Simulation summary

## Ga6N5Sb (space group Pm), neutral O_{i} center, 24-atom host supercell
r²SCAN results
maximum atomic displacement in the host lattice: 0.212 Å

## MgCN2(11-20) surface (space group P63/mmc), slab thickness = 6.5 Å
HSE results
surface energy: 0.67 J m-2

## Hf2Pt2InBi (space group I-42d), neutral V_{Hf} center, 24 atoms per supercell, pure elements as reference
GGA-PBEsol results
formation energy E_f: 3.56 eV

## AuCoF6 (space group P-1)
rMS-RPBEl results
calculated bandgap: 0.89 eV

## Ti13Mo13Si2C24 (space group R3), dopants on nearby sites
HISS results
remark: doubtful: the cells may differ in a second way, such as a distortion that only some of them made, so their differences needn't come from the stated change
DOS within ~0.4 eV of EF: 0.062 states/eV per atom

## Sr2IrCdIn (space group Cm)
optB88-vdW results
DOS within ~0.4 eV of EF: 0.627 states/eV per atom

## Cd2HgS3 (space group Cm), neutral Hg vacancy (site 2 of 2), 36-atom cell
HSE results
remark: doubtful: the run may have ended in a false, metastable or unconverged electronic or spin state
calculated maximum gap around the Fermi energy: 1.752 eV
calculated energy of the lowest unoccupied state relative to the highest occupied state: 0.000 eV

## MgAu7Al2(110) surface (space group I4/mmm), slab thickness = 4.3 Å
r²SCAN results
surface energy: 0.85 J m-2

## Hf2CSe MAX phase
PET-MAD-S 1.6 (machine-learned potential) results
cell volume per atom: 15.8 Å³ per atom

## Ti2NbIn(110) surface (space group P4/mmm), slab thickness = 9.4 Å
HSE results
DOS within ~0.2 eV of EF: 0.950 states/eV per atom

## MnSe2O5 (space group C2/c)
HSE results
calculated maximum gap around the Fermi energy: 3.746 eV
calculated energy of the lowest unoccupied state relative to the highest occupied state: 3.746 eV
maximum atom-resolved spin moment: 4.458 Bohr magnetons

## SrAg5 (space group F-43m), Na_{Sr} center, 1/4 substitution
r2SCAN-L results
remark: doubtful: it includes the strain energy of another functional's geometry
energy of substitution: 0.77 eV

## Pd3In (space group P63/mmc), (0001) surface, 11.3 Å film
rev-vdW-DF2 results
E_vac − EF: 5.05 eV

## Ru3RhCo3 (space group R3m)
vdW-DF2 results
magnetization M: 0.54 μB/atom

## Fr4OCl2(100) surface (space group I4/mmm), slab thickness = 5.8 Å
GGA-PBEsol results
ionization potential (IP): 2.33 eV

## K3Ni2F7 (space group I4/mmm)
HSE results
remark: not the ground state
a: 4.041 Å
lattice parameter c: 21.18 Å
measured: a = 4.015, c = 21.073 Å (Sr3Ti2O7 type)

## In3GaAl4N2P6 (space group Cm)
MACE-MPA-0 (machine-learned potential) results
GH: 34.37 GPa
Young's modulus (Voigt–Reuss–Hill average): 90.38 GPa
highest zone-center phonon frequency of the computed cell: 525.0 cm-1
mixing enthalpy with respect to P3m1 In2Al2NP3 and P3m1 Ga2Al2NP3: 22.52 meV/atom
ν_VRH: 0.315
HV (empirical estimate): 5.190 GPa

## Mg3La3AuIn2(10-10) surface (space group P-62m), slab thickness = 19.9 Å
HSE03 results
E_vac − EF: 2.93 eV

## Cd3S2Se(10-10) surface (space group P63mc), slab thickness = 10.9 Å
HSE results
surface energy: 0.33 J m-2

## TiNb2Mo (space group Fm-3m), (110) surface, 6.8 Å film
optB88-vdW results
E_vac − EF: 4.67 eV

## Ruddlesden–Popper Sr3V2O7 (space group I4/mmm)
PET-OMAD-S (machine-learned potential) results
cell volume per atom: 12.1 Å³ per atom

## Nb2Ni7 (space group C2/m)
HISS results
remark: doubtful: this method may have relaxed the cell to another structure than the given one
DOS within ~0.4 eV of EF: 0.445 states/eV per atom

## Co2Pd3 (space group R-3m), neutral V_{Co} center, 35-atom cell, Pd-rich growth conditions
r²SCAN results
remark: doubtful: the cells may differ in a second way, such as a distortion that only some of them made, so their differences needn't come from the stated change
formation energy E_f: 1.15 eV

## Ti4In2C (space group I41/amd), Nb_{Ti} center (13-fold site), 1/16 substitution
r²SCAN results
a: 4.202 Å
lattice parameter c: 25.89 Å
average distance from the dopant site to its nearest neighbor: 2.218 Å
change in average atomic volume: 0.194 %

## V12NiSi3 (space group Pmmm), neutral Si_{V} center (site 1 of 5), 32-atom host supercell
DFT-LDA results
DOS within ~0.4 eV of EF: 1.063 states/eV per atom

## Np (space group Pnma), (001) surface, 3.5 Å film
LDA+SOC results
DOS within ~0.2 eV of EF: 4.745 states/eV per atom

## T2-Ta5B2Si, neutral B_{i} center, 32-atom host supercell
r2SCAN+SOC results
DOS within ~0.4 eV of EF: 0.278 states/eV per atom

## Mn6Co5Ni (space group Immm), (001) surface, 18.0 Å film
HISS results
remark: doubtful: the cells may be in different spin or electronic states, so their differences needn't come from the stated change
magnetization M: 2.66 μB/atom

## scheelite ScVO4, Re_{V} center, 1/8 substitution
HSE results
a: 4.859 Å
lattice parameter c: 10.62 Å
mean distance between the dopant and its 4 nearest neighbours: 1.844 Å
change in average atomic volume: 0.656 %

## Sc4SbS2 (space group P21/m)
GAM results
DOS within ~0.4 eV of EF: 0.588 states/eV per atom

## Ba2AuN(11-20) surface (space group R3m), slab thickness = 4.0 Å
PBEsol+D3(BJ) results
calculated lowest direct bandgap: 1.218 eV

## Sc4Ir7Ge6 (space group Im-3m), Ag substituting for Ir (6-fold site), 7.14% Ag
HSE results
DOS within ~0.4 eV of EF: 0.305 states/eV per atom